First-principles data

r²SCAN gives NaSr5GeSe5 (space group Pm) a net magnetic moment μ of 0.00 μB/atom.

G0W0 with spin-orbit coupling gives NaTaSe2 (space group P63/mmc) a calculated band-gap energy of 1.03 eV.